DFT results

DFT (r2SCAN) predicts that a neutral Ge-on-Zn antisite (site 3 of 3) in Ir6Zn5Ge (space group Cmmm) (36-atom cell) has an avg. 1NN radial relaxation around the defect (+ outward, − inward) of -0.002 Å and a greatest distance moved by any host atom of 0.058 Å. DFT (r2SCAN) predicts that a neutral Ta-on-Si antisite in Ta3Si2 (space group P4/mbm) (30-atom cell) has an avg. 1NN radial relaxation around the defect (+ outward, − inward) of 0.078 Å and a greatest distance moved by any host atom of 0.151 Å. rVV10 predicts that a neutral H vacancy in AuTeH (space group P-1) (36-atom cell) has an avg. 1NN radial relaxation around the defect (+ outward, − inward) of 1.513 Å and a greatest distance moved by any host atom of 2.841 Å. r2SCAN+D3(BJ) gives a V_{W}^{0} center (site 3 of 3) in MoW3S5Te3 (space group Cm, #8) (simulation box of 24 atoms) an avg. 1NN radial relaxation around the defect (+ outward, − inward) of -0.265 Å and a greatest distance moved by any host atom of 0.539 Å. DFT (r2SCAN) predicts that a Mo_{Nb}^{0} center in Mo5W2Nb (space group I4/mmm, #139) (simulation box of 32 atoms) has an avg. 1NN radial relaxation around the defect (+ outward, − inward) of -0.019 Å and a greatest distance moved by any host atom of 0.019 Å. DFT (r2SCAN) predicts that a v_{Pt}^{0} center (site 1 of 4) in Pt4MoVSi6 (space group Pm, #6) (simulation box of 24 atoms) has an avg. 1NN radial relaxation around the defect (+ outward, − inward) of -0.071 Å and a greatest distance moved by any host atom of 0.163 Å. DFT (r2SCAN) predicts that a Rh_{Ni}^{0} center in NiRh3 (space group Pmmm, #47) (simulation box of 32 atoms) has an avg. 1NN radial relaxation around the defect (+ outward, − inward) of 0.019 Å and a greatest distance moved by any host atom of 0.028 Å. DFT (r2SCAN) gives a V_{Si}^{0} center (site 2 of 2) in Sn3Ge3Si2 (space group R3m, #160) (simulation box of 32 atoms) (remark: doubtful: a label or description may not fit the structure that was computed) an avg. 1NN radial relaxation around the defect (+ outward, − inward) of -0.490 Å. DFT (r2SCAN) gives a neutral N vacancy (site 3 of 3) in YSc3In2N6 (space group C2) (36-atom cell) an avg. 1NN radial relaxation around the defect (+ outward, − inward) of 0.039 Å and a greatest distance moved by any host atom of 0.148 Å. DFT (r2SCAN) gives a neutral N vacancy (site 1 of 2) in Al5N4P (space group I-4m2) (50-atom cell) an avg. 1NN radial relaxation around the defect (+ outward, − inward) of -0.033 Å and a greatest distance moved by any host atom of 0.281 Å. DFT (r2SCAN) gives a V_{Se}^{0} center (site 5 of 6) in Zn3Cd2MgSe6 (space group P3m1, #156) (simulation box of 36 atoms) an avg. 1NN radial relaxation around the defect (+ outward, − inward) of -0.010 Å and a greatest distance moved by any host atom of 0.970 Å. DFT (r2SCAN) gives a V_{Zn}^{0} center in ZnPd6Nb (space group P4/mmm, #123) (simulation box of 32 atoms) an avg. 1NN radial relaxation around the defect (+ outward, − inward) of 0.007 Å and a greatest distance moved by any host atom of 0.058 Å. hybrid DFT (HSE06) gives a V_{S}^{0} center in anhydrite III (CaSO4) (space group P6422, #181) (simulation box of 54 atoms) (remark: doubtful: the result may have an error that comes from the set-up or the analysis) an avg. 1NN radial relaxation around the defect (+ outward, − inward) of -0.157 Å. DFT (r2SCAN) predicts that a V_{La}^{0} center (site 5 of 5) in SnInLa14 (space group P4/mmm, #123) (simulation box of 32 atoms) has an avg. 1NN radial relaxation around the defect (+ outward, − inward) of -0.086 Å and a greatest distance moved by any host atom of 0.494 Å. DFT (r2SCAN) gives a neutral B vacancy in Zr2MoB6 (space group P6/mmm) (27-atom cell) an avg. 1NN radial relaxation around the defect (+ outward, − inward) of 0.082 Å and a greatest distance moved by any host atom of 0.150 Å. DFT (r2SCAN) gives a V_{S}^{0} center in MnCuIn2S4 (space group I-42m, #121) (simulation box of 32 atoms) an avg. 1NN radial relaxation around the defect (+ outward, − inward) of -0.218 Å and a greatest distance moved by any host atom of 0.755 Å. DFT (r2SCAN) predicts that a neutral Fe vacancy in Fe2Pd (space group Fd-3m) (24-atom cell) has an avg. 1NN radial relaxation around the defect (+ outward, − inward) of -0.161 Å and a greatest distance moved by any host atom of 0.192 Å. DFT (r2SCAN) predicts that a V_{Si}^{0} center in Mn2TaSi (space group Fm-3m, #225) (simulation box of 32 atoms) has an avg. 1NN radial relaxation around the defect (+ outward, − inward) of -0.081 Å and a greatest distance moved by any host atom of 0.081 Å. DFT (r2SCAN) predicts that a V_{Y}^{0} center in Al3GaZn4Y2 (space group P-4m2, #115) (simulation box of 30 atoms) has an avg. 1NN radial relaxation around the defect (+ outward, − inward) of 0.002 Å and a greatest distance moved by any host atom of 0.147 Å. DFT (r2SCAN) gives a neutral Sn vacancy (site 6 of 6) in Sn6Ge9Si (space group Cm) (32-atom cell) (remark: doubtful: a label or description may not fit the structure that was computed) an avg. 1NN radial relaxation around the defect (+ outward, − inward) of -0.733 Å. DFT (r2SCAN) gives a V_{Ge}^{0} center (site 3 of 3) in RhIr3La2Ge4 (space group P-4m2, #115) (simulation box of 30 atoms) an avg. 1NN radial relaxation around the defect (+ outward, − inward) of 0.024 Å and a greatest distance moved by any host atom of 0.241 Å. DFT (r2SCAN) gives a Cr_{Tl}^{0} center in PbCr2Tl2O8 (space group R-3m, #166) (simulation box of 26 atoms) an avg. 1NN radial relaxation around the defect (+ outward, − inward) of 0.015 Å and a greatest distance moved by any host atom of 0.613 Å. DFT (r2SCAN) gives a C_{S}^{0} center (next to 3 Sc and 3 Y) in Sc3YC2S2 (space group P3m1, #156) (simulation box of 32 atoms) an avg. 1NN radial relaxation around the defect (+ outward, − inward) of -0.117 Å and a greatest distance moved by any host atom of 0.138 Å. DFT (r2SCAN) gives a Sc_{Al}^{0} center in Al2GaSc2N5 (space group R-3m, #166) (simulation box of 40 atoms) an avg. 1NN radial relaxation around the defect (+ outward, − inward) of 0.076 Å and a greatest distance moved by any host atom of 0.088 Å.